Calculated properties

YIn3Ir4O14 (space group R-3m) was studied in GGA-PBEsol, where its magnetization M equals 0.03 μ_B/atom.
Within GGA-PBEsol, a neutral vacant Se site (Va_{Se}) (3-fold site) in Cr4GeSe8 (space group F-43m) (26-atom supercell) is found to have a density of electronic states g(E) within roughly 0.4 eV on either side of the Fermi level of 0.306 states/eV per atom, a spin polarization ratio near the Fermi energy of 51.31 %, a total spin magnetic moment of the cell of 23.52 μ_B and a largest local spin magnetic moment μ_spin of 3.002 μ_B.
Within HISS, the (100) Ni3GeSe4 surface (space group I-42m) (t_film = 10.7 Å) is found to have a calculated electronic band gap of 0.00 eV.
Within r²SCAN, neutral Al on the Mn site (Al_{Mn}) in MnPd6Al (space group P4/mmm) (32-atom supercell) is found to have an average outward movement of the atoms coordinating the defect site of -0.020 Å and a max. displacement of host atoms of 0.027 Å.
Within r²SCAN, a neutral vacant Te site (Va_{Te}) in ullmannite-type IrBiTe (48-atom supercell) is found to have an average outward movement of the atoms coordinating the defect site of -0.037 Å and a max. displacement of host atoms of 0.474 Å.
Within HSE, HfZrPd12In2 (space group I4/mmm) is found to have a calculated electronic band gap of 0.00 eV.
Within r²SCAN, Pd6Sn2P (space group P31m) is found to have a density of electronic states g(E) within roughly 0.4 eV on either side of the Fermi level of 0.271 states/eV per atom.
Within r²SCAN, Zn substituting for Ag (site 1 of 2) in CaAg6In6 (space group C2/m) (1 in 12) is found to have a density of electronic states g(E) within roughly 0.4 eV on either side of the Fermi level of 0.309 states/eV per atom.
Within r²SCAN, Ir3RhSn2 (space group Pmn2_1) is found to have a density of electronic states g(E) within roughly 0.4 eV on either side of the Fermi level of 0.553 states/eV per atom and an enthalpy of mixing ΔH_mix from the Pnma end members Rh2Sn and Ir2Sn of 3.043 meV atom⁻¹.
Zr-site Sc (Sc_{Zr}) in ZrGe2O6 (space group C2/c) (substituted fraction x = 1/4) was studied in GGA-PBEsol, where its total spin magnetic moment of the cell equals 1 μ_B and its largest local spin magnetic moment μ_spin equals 0.181 μ_B.
InGa5N3PAs2 (space group Cm) was studied in GGA-PBEsol, where its formation energy from the elements equals -0.05 eV/atom.
Tl substituting for Ga (site 2 of 5) in ZnIn4Ga5 (space group P1) (1 in 15) was studied in HSE, where its substitution energy E_sub equals 0.15 eV.
Within r²SCAN+SOC, the (110) SrPbSe2 surface (space group P4/mmm) (t_film = 15.4 Å) is found to have a conduction band minimum below the vacuum level of 3.89 eV.
Within HSE, a neutral vacant S site (Va_{S}) (6-fold site) in a sheet of Sb2STe2 (40-atom simulation cell, with respect to the elemental phases) (remark: doubtful: the cells may differ in a second way, such as a distortion that only some of them made, so their differences needn't come from the stated change) is found to have a ΔEf of 1.11 eV.
The (010) surface of Cu5Sb (space group C2/m) (5.6 Å film) was studied in LDA, where its density of electronic states g(E) within roughly 0.2 eV on either side of the Fermi level equals 0.313 states/eV per atom.
Within PBE0, neutral As on the In site (As_{In}) (site 5 of 6) in In6N4PAs (space group P3m1) (36-atom supercell) (remark: doubtful) is found to have a calculated width of the largest electronic gap close to EF of 0.481 eV, a calculated gap between the highest occupied and lowest unoccupied levels of 0.481 eV and a total spin magnetic moment of the cell of 0.000 μ_B.
A nanosheet of ScSb5Se6Te3 (space group Cm) (1L nanosheet) was studied in HSE06+D3 (remark: doubtful), where its ionisation energy equals 5.01 eV.
A neutral vacant Au site (Va_{Au}) (site 2 of 2) in Au6AgSn (space group P-6m2) (24-atom simulation cell, with respect to the elemental phases) was studied in vdW-DF2 (remark: doubtful: it includes the strain energy of another functional's geometry), where its ΔEf equals -0.66 eV.
HgTlF6 (space group P-1) was studied in r²SCAN+D3(BJ) (remark: doubtful: it includes the strain energy of another functional's geometry), where its formation energy from the elements equals -1.55 eV/atom.
Br-site Cl (Cl_{Br}) (4-fold site) in Na2FeBr4 (space group Cmmm) (substituted fraction x = 1/16) was studied in LDA, where its total spin magnetic moment of the cell equals 16 μ_B and its largest local spin magnetic moment μ_spin equals 3.550 μ_B.
Bi-site Ta (Ta_{Bi}) (next to 3 Bi) in sulphotsumoite (Bi3Te2S) (substituted fraction x = 1/18) was studied in MS0 (remark: doubtful), where its total spin magnetic moment of the cell equals 0.444 μ_B and its largest local spin magnetic moment μ_spin equals 0.167 μ_B.
Within HSE03, the (110) Ba2AuP surface (space group Fm-3m) (t_film = 16.5 Å) is found to have a conduction band minimum below the vacuum level of 2.29 eV.
Mg2CdHgTe4 (space group I-4) was studied in HSE, where its calculated width of the largest electronic gap close to EF equals 1.971 eV and its calculated gap between the highest occupied and lowest unoccupied levels equals 1.971 eV.
the (100) SrZn3 surface (space group Pmmn) (t_film = 4.3 Å) was studied in HSE (remark: doubtful: it includes the strain energy of another functional's geometry), where its E_surf equals 0.77 J/m^2.
Within HSE, As substituting for Se (site 4 of 6) in Cd5HgSe6 (space group Cm) (1 in 18) is found to have a substitution energy E_sub of 2.40 eV.
Within r²SCAN, In substituting for Sn in SnGe5 (space group Cm) (1 in 6) is found to have a calculated gap between the highest occupied and lowest unoccupied levels of 0.000 eV.
Within GGA-PBEsol, Ba4Ni (space group Fdd2) is found to have a density of electronic states g(E) within roughly 0.4 eV on either side of the Fermi level of 0.977 states/eV per atom.
Within HSE, a neutral Sr vacancy in Sr2CoCuP2 (space group P-6m2) (24-atom cell, from the pure elements) (remark: doubtful: it includes the strain energy of another functional's geometry) is found to have a ΔEf of 0.70 eV.
Within GGA-PBEsol, Pt substituting for Ni in PdCo2NiGe2 (space group P3m1) (1 in 6) (remark: doubtful) is found to have a total spin magnetic moment of the cell of 2.829 μ_B.
Within BEEF-vdW, Ti-site Ta (Ta_{Ti}) (site 2 of 2) in Ti3VC3 (space group Cmcm) (substituted fraction x = 1/12) is found to have a density of electronic states g(E) within roughly 0.4 eV on either side of the Fermi level of 0.449 states/eV per atom.
Ti3SnC (space group Cmcm) was studied in OFR2, where its density of electronic states g(E) within roughly 0.4 eV on either side of the Fermi level equals 0.676 states/eV per atom.
Sr4GeS5 (space group I4) was studied in HSE, where its a-axis lattice constant equals 9.401 Å and its unit-cell edge length c equals 5.999 Å.